Simulation summary

product complex of the gas-phase protolysis Al(CH3CH(CH3)O)(CH3)2 + CH3C(O)OH → Al(CH3C(O)O)(CH3)2 + CH3CH(CH3)OH, singlet state by ωB97X-D3(BJ) => d(Al–O) for the bond broken by the reaction 1.90 Å, Mayer bond order of the Al–O bond broken in the reaction 0.60, d(H–O) for the bond broken by the reaction 2.42 Å, Mayer bond order of the H–O bond broken in the reaction 0.00, d(Al–O) for the bond formed by the reaction 1.83 Å, Al-O Mayer bond order (bond formed by the reaction) 0.75